Computed values

Q: What does revPBE give for GeInScSe4 in I-4m2 (+3% equibiaxial strain in (001), other strain components zero)?
A: The energy difference ΔE with respect to the unstrained lattice is 18.12 meV atom⁻¹ and the mean in-plane normal stress in the tension-positive convention is 3.010 GPa.